Calculated properties

Cd2Ga2O5 in R3m by BEEF-vdW => computed bandgap energy 0.00 eV